Task: estimate the ωB97X-D3(BJ) result for the gas-phase reaction Ga(C₂H₅)(OH)₂ + H₂O → Ga(OH)₃ + C₂H₆.
Answer: Ga-O distance (new bond in the first product) 1.78 Å, Ga-O Mayer bond order (new bond in the first product) 1.16, Hirshfeld charge on the Ga in the first product 0.69 e, H-C distance (new bond in the second product) 1.10 Å and H-C Mayer bond order (new bond in the second product) 0.98